DFT results

When TiZr₂TaN₂ in Amm2, orthorhombic is calculated with MS0 (remark: doubtful: it includes the strain energy of another functional's geometry), the formation enthalpy is -1.18 eV/atom.

We ran RPA@r2SCAN on PdLaAs in F4̄3m, cubic and found that its formation enthalpy is -1.14 eV/atom.